DFT results

- ZnRh₂B₂ in I4/mmm, tetragonal: r2SCAN D_calc 8.954 g cm⁻³, mean distance to the closest neighbouring atom 2.208 Å, lattice constant a 2.932 Å, cell parameter along the c axis 12.63 Å, mean distance between the zinc site and the 8 closest atoms 2.623 Å
- Mg₂Sc₃TiC₂Sn₂ in Fmmm, orthorhombic: HSE06 atomic volume 17.3 Å^3/atom
- AgCu₂ in Cmcm, orthorhombic: r²SCAN+SOC DOS within ~0.2 eV of EF 0.307 states/eV per atom
- Cu2CaGeSe4 in I-42m: PET-MAD-S 1.6 (machine-learned potential) lowest Γ-point phonon frequency excluding acoustic modes (imaginary reported as negative) 45.97 1/cm